Computed values

Q: What does r²SCAN+rVV10 give for AlCaSbTe (space group P63mc)?
A: The bulk elastic modulus is 43 GPa.

Task: estimate the r²SCAN+rVV10 result for spinel In2MgS4.
Answer: bulk elastic modulus 75 GPa

Task: estimate the r2SCAN meta-GGA result for Al2NiSc (space group Cmcm).
Answer: bulk elastic modulus 114 GPa

Q: What does r²SCAN+rVV10 give for Ga2Li5SbSe8 (space group P-42m)?
A: The bulk elastic modulus is 37 GPa.

Task: estimate the r2SCAN meta-GGA result for HfO4Si (space group Cmcm).
Answer: bulk elastic modulus 118 GPa

Q: What does r2SCAN meta-GGA give for Hf2MnCd2 (space group I4/mmm)?
A: The bulk elastic modulus is 89 GPa.

Task: estimate the r2SCAN meta-GGA result for Al2NiS3 (space group Cmc21).
Answer: bulk elastic modulus 98 GPa

Q: What does r2SCAN meta-GGA give for ThPd3 (space group P63/mmc)?
A: The bulk elastic modulus is 147 GPa.